Calculated properties

1. Pd2PtZn9 [P-1]: DFT (r2SCAN) number of 4d electrons per palladium atom in filled states 9.6, band center ε_4d − E_F of occupied Pd states -3.35 eV, number of 5d electrons per platinum atom in filled states 9.4, band center ε_5d − E_F of occupied Pt states -3.56 eV, number of 3d electrons per zinc atom in filled states 10, band center ε_3d − E_F of occupied Zn states -7.69 eV
2. C9H14N4O4 [P21]: r2SCAN+rVV10 effective mass of electrons 12.00 m_0